Computed values

Within DFT (PBEsol), substitutional Ag on the Ir site in IrCuAl4 in R-3m (1/4 substitution) (remark: doubtful: it includes the strain energy of another functional's geometry) is found to have a substitution energy of 1.93 eV.
Substitutional As on the Ge site (site 3 of 7) in Ge7Si in R3m (1/28 substitution) was studied in DFT-LDA (remark: doubtful: it includes the strain energy of another functional's geometry), where its substitution energy equals 0.49 eV.
Substitutional C on the N site (site 2 of 4) in alpha-Si3N4 (1/16 substitution) was studied in SevenNet-0+D3(BJ) (machine-learned potential), where its substitution energy equals 3.73 eV.
N substituting for O (2-fold site) in BiSi2NbO8 in I-4m2 (1 in 24) was studied in SevenNet-0 (machine-learned potential), where its substitution energy equals 3.57 eV.
Substitutional Sn on the In site (site 2 of 2) in In2Ga3AlN6 in Cm (1/6 substitution) was studied in PET-OMAD-S (machine-learned potential), where its substitution energy equals 0.11 eV.
Ge substituting for Si in Co3NiSi8 in Pm-3m (1 in 16) was studied in MACE-MPA-0 (machine-learned potential), where its substitution energy equals 0.63 eV.
Substitutional Te on the P site in InAlPAs in Pmm2 (1/8 substitution) was studied in DFT (PBE) (remark: doubtful: it includes the strain energy of another functional's geometry), where its substitution energy equals 1.22 eV.
Within DFT (PBE), substitutional Sc on the Ce site in CeLaTa2S2 in P4mm (1/4 substitution) is found to have a substitution energy of 0.34 eV.
Substitutional Te on the Sb site (next to 2 Ga and 2 In) in In2GaSb3 in Cm (1/15 substitution) was studied in DFT (PBEsol) (remark: doubtful), where its substitution energy equals -0.14 eV.
Within WC, substitutional Br on the Se site (site 1 of 3) in Mg6S2Se3Te in P3m1 (1/12 substitution) (remark: doubtful: it includes the strain energy of another functional's geometry) is found to have a substitution energy of 1.45 eV.
Within optB88-vdW, substitutional Ga on the Sn site (site 2 of 2) in SnSi2Ge3 in P1 (1/4 substitution) (remark: doubtful: it includes the strain energy of another functional's geometry) is found to have a substitution energy of -0.33 eV.
Substitutional Ag on the Mg site in MgCu3S2Se2 in P3m1 (1/4 substitution) was studied in PET-OMat-S (machine-learned potential), where its substitution energy equals 2.95 eV.